Calculations on adamite-type Co₂(PO₄)(OH) with r2SCAN+U yield a ΔE_hull of 0.0 meV atom⁻¹ and a ρ_calc of 3.77 g/cm^3.